Task: estimate the r2SCAN meta-GGA result for a Zn atom (bonded to 4 O; 3.34 Å from the defect) at interstitial H (charge -1; as a hydroxyl; nearest metals Ga at 2.2 Å, Zn at 2.3 Å, Ga at 2.7 Å, Ga at 2.7 Å and In at 3.0 Å) in InGaZnO4 (amorphous) (remark: such values missed their lab check; a learned potential made the glass; metals trap two of the electrons, and in HSE06 such forms are almost never as stable as charge +1).
Answer: quadrupole coupling C_Q of ⁶⁷Zn -15.3 MHz and field-gradient asymmetry η 0.27

Task: estimate the r2SCAN meta-GGA result for the S atom at a Σ9 [1-10] asymmetric tilt boundary with (111)/(-1-15) boundary planes in fcc Cu (areal solute density 1/1.00 nm⁻²) (remark: not checked against measurements).
Answer: free-surface segregation energy from a substitutional site in bulk Cu (negative if bound) (solute at its most stable site on either fracture surface) -2.84 eV

Task: estimate the r²SCAN+rVV10 result for a free-standing (-101) film of 8 cation layers cut from monoclinic (P21/c) HfO2 (with 2 × (O replaced by 2 F) on each face per 35 Å² cell) (remark: the same calculation in HSE06 missed its lab check; the k-mesh can miss a band edge).
Answer: ionisation energy (from the bulk band edge, mean of both faces) 9.27 eV

Q: What does r²SCAN + transition-state theory give for oxygen vacancy in amorphous indium–gallium–zinc oxide (In:Ga:Zn atomic ratio 1:3:2) (number of atoms: 168, sample index: 4) (remark: a learned potential made the glass; not checked against measurements; corrected for the glass's own relaxation)?
A: The log10 of the defect's diffusivity in cm²/s (at 100 °C, Fermi level at the conduction band minimum, with trapping at charge 0) is -19.0, the log10 of the defect's diffusivity in cm²/s (at 200 °C, Fermi level at the conduction band minimum, with trapping at charge 0) is -15.3, the log10 of the defect's diffusivity in cm²/s (at 300 °C, Fermi level at the conduction band minimum, with trapping at charge 0) is -12.8 and the log10 of the defect's diffusivity in cm²/s (at 400 °C, Fermi level at the conduction band minimum, with trapping at charge 0) is -11.1.

Task: estimate the LAK on r²SCAN geometries result for SiGe (F-43m) with 6.25% of the Si atoms replaced by Ga (1.5×10²¹ cm⁻³) (ordered alloy phase, periodic dopants in the neutral charge state, undoped r2SCAN lattice vectors, spin-orbit effects omitted) (remark: the same calculation in HSE06 missed its lab check).
Answer: calculated change in the band gap (undoped host with as many holes in jellium) 0.030 eV, optical effective mass (undoped host with as many holes in jellium) 0.365 m_e and unscreened plasma energy (undoped host with as many holes in jellium) 2.35 eV

Q: What does harmonic transition-state theory on rev-vdW-DF2 give for the elementary step N2H4* → NH2NH* + H* on F-covered Mo(110) with 7.1 preadsorbed F atoms per nm² (1.12 nm² of surface per periodic cell) (remark: this method missed its lab check on clean surfaces' barriers; the layer rearranges into a higher form than its reference, and a lower one may exist; any barrier to entering the layer is left out)?
A: The log10 of the reaction probability per collision from the gas (300 °C, if the layer doesn't block it) is 0.0.

Task: estimate the DFT (PBEsol) result for wurtzite-structure AlN containing 16.7 at.% calcium and 16.7 at.% silicon relative to total cations (zero pressure, one Al32Ca8Si8N48 SQS) (remark: the same calculation in r2SCAN+rVV10 missed its lab check; functionals disagree widely).
Answer: electromechanical coupling kt² 4.8 %

Q: What does CCSD(T)//PBE0-D3(BJ) give for the gas-phase reaction AlH2(iPr-amd) → AlH(CH3CH(CH3)NC(CH2)NCH(CH3)CH3) + H2 (iPr-amd: N,N'-diisopropylacetamidinate) (remark: the same calculation in ωB97M-V missed its lab check on main-group barriers)?
A: The activation enthalpy at 298 K (one step) is 214.8 kJ/mol.

Q: What does rev-vdW-DF2 give for Br in place of one Ru atom 1.3 Å below the Al-terminated RuAl(100) surface (remark: this method missed its lab check on pure metals; metastable, as the impurity lies over 1 eV lower away from the site)?
A: The substitution energy (Br taken from gaseous HBr minus ½ H2, Ru returned to solid Ru) is 3.95 eV and the segregation energy (from the like site 4.3 Å deep, negative if this site is favored) is 0.53 eV.

Task: estimate the ωB97X-D3(BJ) result for the precursor complex in the gas-phase ligand metathesis of PtF6 with Si2H6 giving PtHF5 and SiH3SiH2F (total spin 1).
Answer: Si-F distance (bond that the reaction forms) 1.73 Å and Si-F Mayer bond order (bond that the reaction forms) 0.67

Task: estimate the HSE06 on r²SCAN geometries result for an O atom (bonded to 1 In and 3 Zn; 2.78 Å from the defect) at interstitial H (charge -1; as H on metal; nearest metals Zn at 1.6 Å, Zn at 1.7 Å, In at 2.7 Å, Zn at 2.7 Å and In at 2.8 Å) in amorphous In-Zn oxide (In:Zn = 1:3) (remark: such values missed their lab check; a learned potential made the glass; usually not the lowest form at this charge).
Answer: quadrupole coupling C_Q of ¹⁷O -3.48 MHz

Q: What does PBEsol + defect scattering theory give for Al5Mo [R-3c] (remark: not checked against measurements)?
A: The residual resistivity per at.% of excess Al (dilute limit, with Al on Mo's site as the compensating defect) is 67.5 μΩ cm.